- Ti₃NbSi₈ (Cm): MACE-MPA-0 (machine-learned potential) transverse speed of sound in a polycrystal 4.677 km/s, elastic Debye temperature 633.4 K
- Li₂MgBr₂Cl₂ (Cmmm): WC transverse speed of sound in a polycrystal 2.213 km/s, elastic Debye temperature 264.2 K